DFT results

| Formula | Case | Theory | Remark | Result |
|---|---|---|---|---|
| one excess H₂O, molecular or hydrolysed into two hydroxyls, in a-GaZnO (Ga:Zn = 1:2) | at a site beside a void where it rests at charge 0 as two hydroxyls, with O bonded to Zn at 1.98 Å, Zn at 2.00 Å, Zn at 2.11 Å, and O bonded to Zn at 1.89 Å, Zn at 1.94 Å, Zn at 2.22 Å, Fermi level at the conduction band minimum, against water vapour | r2SCAN | a learned potential made the glass; not checked against measurements, and a related check on crystals missed; without dispersion; one site in one model | energy of formation for charge state 0 -1.65 eV |
| atomic H adsorbed on Al/Cu-terminated η2-CuAl(001) (axes b < c < a) | - | RPBE//rev-vdW-DF2 | the same calculation in rev-vdW-DF2 missed its lab check | E_f [reference species: H2(g)] -0.12 eV |
| Al(C2H5)2Cp adsorbed on Al-terminated Ni2Al3(10-11) | - | optB88-vdW//rev-vdW-DF2 | the same calculation in rev-vdW-DF2 missed its lab check; an adsorbate's ring lies on the surface, and has nearly left its metal; some starts fell apart, so it may be short-lived | formation energy (against Al(C2H5)2Cp(g)) -2.10 eV; E_form (ref. Al(s), CH4(g), H2(g)) 6.31 eV |
| H_i point defect near the interface of a-La2O3 on a-HfO2 | on the a-La2O3 side, 6.3 Å from interface 2, bonds: 1 O at charge +1, 4 La at charge -1, Fermi level at the valence band maximum of a-La2O3, chemical potential from H2 molecules | r2SCAN | one site in one model; the H stays a proton, with its electrons on the stack's own atoms; not checked against measurements | formation energy for a defect charge of 0 0.89 eV |
| Ti(CH3CH(CH3)OH)(NH2)(ads) on TiN(100) (N/Ti termination) | - | RPBE//rev-vdW-DF2 | the same calculation in rev-vdW-DF2 missed its lab check; some starts fell apart, so it may be short-lived | ΔE_f (vs. Ti(s), CH4(g), H2O(g), NH3(g), H2(g)) 3.17 eV |
| interstitial O near the interface of amorphous HfO2 on amorphous In3GaZn2O8 | 4.3 Å into the amorphous In3GaZn2O8 from interface 2, bonded to 2 In + 2 Zn at charge +2, bonded to 3 In + 1 Zn at charge -2, Fermi level at the VBM of amorphous In3GaZn2O8, against O2 molecules | HSE06 | one site in one model; the defect moves or rebonds away from this site; not checked against measurements | formation energy for a defect charge of +1 -0.20 eV |
| near-interfacial H_i defect in the SiO2-on-4H-SiC(11-20) structure | 6.8 Å into the 4H-SiC from interface 1, bonded to 1 C + 1 Si at charge +1, bonded to 4 Si at charge -1, Fermi level at the VBM of 4H-SiC, against H2 molecules | HISS | one site in one model; its depth differs with its charge; not checked against measurements | formation energy for a defect charge of -1 4.69 eV |
| CHNC(CH3)NC adsorbed on Al/Ru-terminated RuAl(110) | - | rev-vdW-DF2 | this method missed its lab check | formation energy referenced to gas-phase CH4, NH3 and H2 4.14 eV |
| Zr(CH3CH(CH2)CH3)CpCl2 adsorbed on Al-terminated D023-ZrAl3(110) | - | r2SCAN+rVV10//rev-vdW-DF2 | the same calculation in rev-vdW-DF2 missed its lab check | formation energy ΔE_f with respect to solid zirconium and gaseous CH4, HCl and H2 3.53 eV |
| Ga vacancy near the SiO2/GaN(1-100) interface | 4.3 Å into the GaN from interface 2, at a site bonded to 4 N, Fermi level at the VBM of GaN, against α-Ga | HSE06 | one site in one model; a hybrid's energy for a metal is a doubtful reference; not checked against measurements | formation energy for a defect charge of 0 7.74 eV; formation energy for a defect charge of -1 9.10 eV; formation energy for a defect charge of -2 10.97 eV; formation energy for a defect charge of -3 13.38 eV |
| SiH3SiH2SiH2 adsorbed on Ni-terminated δ-Ni2Si(100) (axes b < a < c) precovered with 2.9 CH2CHCH2 per nm² | 1.05 nm² cell | r2SCAN+rVV10//rev-vdW-DF2 | the same calculation in rev-vdW-DF2 missed its lab check on clean surfaces; the layer rearranges into a higher form than its reference, and a lower one may exist; an adsorbate has partly split | formation energy referenced to gas-phase SiH4 and H2 -2.21 eV; change in E_ads with respect to the pristine surface (positive = less strongly bound) 1.94 eV |
| CH2CH2OH(ads) on CH3-precovered Ru(0001) with a CH3 areal density of 5.9 × 10^14 cm⁻² | 1.02 nm² of surface per periodic cell | RPBE//rev-vdW-DF2 | the same calculation in rev-vdW-DF2 missed its lab check on clean surfaces | formation energy referenced to gas-phase CH4, H2O and H2 2.94 eV; change in E_ads with respect to the pristine surface (positive = less strongly bound) 0.44 eV |
| H_i point defect near the interface of a-La2O3 on a-SiO2 | z = 4.2 Å into a-SiO2 (z = 0 at interface 1), nearest bonded atoms 1 O at q = +1 and 1 Si at q = -1, ε_F = ε_VBM of a-La2O3, μ set by molecular H2 | r2SCAN | one site in one model; its depth differs with its charge; not checked against measurements | formation energy for a defect charge of -1 3.51 eV |
| O_i point defect near the interface of a-HfO2 on a-Al2O3 | z = 5.1 Å into a-Al2O3 (z = 0 at interface 2), nearest bonded atoms 2 O at q = +2 and 3 Al at q = -2, ε_F = ε_VBM of a-HfO2, μ set by molecular O2 | r2SCAN | one site in one model; its depth differs with its charge; not checked against measurements | formation energy for a defect charge of +2 1.03 eV; formation energy for a defect charge of +1 1.20 eV |
| interstitial O near the interface of amorphous HfO2 on amorphous InGa3Zn2O8 | 0.7 Å into the amorphous HfO2 from interface 1, bonded to 1 O at charge +2, bonded to 2 Hf + 2 Zn at charge -2, Fermi level at the VBM of amorphous InGa3Zn2O8, against O2 molecules | HISS | one site in one model; not converged with the cell's size; not checked against measurements | formation energy for a defect charge of +2 -3.10 eV |
| H_i near a-SiO2 on β-Ga2O3(-201) | 5.9 Å into the amorphous SiO2 from interface 2, bonded to 1 O at charge +1, bonded to 1 Si at charge -1, Fermi level at the VBM of β-Ga2O3, against H2 molecules | HISS | one site in one model; includes a wider rearrangement of the stack; not converged with the cell's size; not checked against measurements | formation energy for a defect charge of -1 4.62 eV |
| silicon vacancy close to the Si(001)/Si2N2O interface | 0.9 Å into the Si from interface 2, at a site bonded to 1 N + 1 O + 2 Si, Fermi level at the VBM of Si, against Si | HISS | one site in one model; a broken-symmetry spin state; not checked against measurements | formation energy for a defect charge of 0 2.94 eV |
| N adatom on Rh(100) | - | optB88-vdW//rev-vdW-DF2 | the same calculation in rev-vdW-DF2 missed its lab check | formation energy referenced to gas-phase NH3 and H2 0.27 eV |
| single N atom on the (111) facet of Al3Sc terminated by both Al and Sc, precovered with 12.1 N per square nanometre | 1.16 nm² of surface per periodic cell | rev-vdW-DF2 | this method missed its lab check on clean surfaces; the surface itself rearranges; the layer rearranges into a lower form than its reference; the layer has a lower arrangement that the search missed; may include a further rebuilding of the surface | formation energy referenced to gas-phase NH3 and H2 -1.61 eV; change in E_ads with respect to the pristine surface (positive = less strongly bound) -1.25 eV |
| Al(acac)(CH3) adsorbed on Al/Cu-terminated θ-CuAl2(101) | acac: acetylacetonate | r2SCAN+rVV10//rev-vdW-DF2 | the same calculation in rev-vdW-DF2 missed its lab check | formation energy ΔE_f with respect to solid aluminum and gaseous CH4, H2O and H2 3.26 eV |
| CH adsorbed on the mixed aluminum/cobalt-terminated (110) face of CoAl already covered with 7.7 Al(CH3) species per square nanometer | 0.91 nm² of surface per periodic cell | optB88-vdW//rev-vdW-DF2 | the same calculation in rev-vdW-DF2 missed its lab check on clean surfaces | formation energy referenced to gas-phase CH4 and H2 1.67 eV; change in E_ads with respect to the pristine surface (positive = less strongly bound) 0.74 eV |
| substitutional F at the O site in a-InGaZnO with In:Ga:Zn = 3:1:2 | average over sites, Fermi energy at the conduction band bottom, with respect to ½F2 and ½O2 | DD-PBE0 | a learned potential made the glass; not checked against measurements; some sites trap no further electrons | energy of formation for charge state +1 -0.76 eV |
| N vacancy near the interface of a SiO2 layer on the polar faces of Al0.25Ga0.75N | 3.9 Å into the Al0.25Ga0.75N from interface 1, the metal face, (0001), of Al0.25Ga0.75N against SiO2, at a site bonded to 2 Al + 2 Ga, Fermi level at the VBM of Al0.25Ga0.75N, against N2 molecules | HSE06 | one site in one model; includes a wider rearrangement of the stack; not checked against measurements | formation energy for a defect charge of +2 1.01 eV; formation energy for a defect charge of +1 1.57 eV; formation energy for a defect charge of 0 4.82 eV |
| CH3CC adsorbed on the Al/Rh-terminated (110) surface of RhAl precovered with Al at 15.8 nm⁻² | 1.01 nm² of surface per periodic cell | RPBE//rev-vdW-DF2 | the same calculation in rev-vdW-DF2 missed its lab check on clean surfaces; the surface itself rearranges | formation energy referenced to gas-phase CH4 and H2 4.88 eV; change in E_ads with respect to the pristine surface (positive = less strongly bound) 0.48 eV |